Calculated properties

* TaCoGe (P63mc): DFT-PBEsol lowest zone-center optical phonon frequency (negative if imaginary) 116.5 1/cm
* Zr6CN5 (P-31m): PET-MAD-S 1.6 (machine-learned potential) lowest zone-center optical phonon frequency (negative if imaginary) 168.1 1/cm
* CoPtCu10 (C2/m, monoclinic): DFT-r2SCAN lowest zone-center optical phonon frequency (negative if imaginary) 96.86 1/cm
* Ti3NbMoSi3 (P4mm): SevenNet-l3i5 (machine-learned potential) lowest zone-center optical phonon frequency (negative if imaginary) 104.1 1/cm
* NiPtCuAl (Pmmm, orthorhombic): SevenNet-l3i5 (machine-learned potential) lowest zone-center optical phonon frequency (negative if imaginary) 115.5 1/cm
* Si2CGe (P6_3mc, hexagonal): N12 lowest zone-center optical phonon frequency (negative if imaginary) 65.40 1/cm
* ScGa4N5 (I-4m2, tetragonal): DFT-PBEsol lowest zone-center optical phonon frequency (negative if imaginary) 103.3 1/cm, average lattice thermal conductivity at room temperature 67.15 W/(m·K), κL perpendicular to c at room temperature 83.08 W/(m·K), directionally averaged lattice thermal conductivity at room temperature without isotope scattering 73.46 W/(m·K)
* WPt5 (P-62m, hexagonal), at 4.5 GPa: EAM (force field) lowest zone-center optical phonon frequency (negative if imaginary) 59.11 1/cm